Computed values

| crystal | symmetry | functional | formation energy [eV per atom] |
|---|---|---|---|
| C8H8BrNO | P-1 | r2SCAN+rVV10 | -0.06 |
| KSn4(PO4)3 | R3c | r²SCAN | -2.09 |
| Pb₂TeO₅ | C2/c | r²SCAN | -1.25 |
| MoPd₇ | I4/mmm | r²SCAN | -0.06 |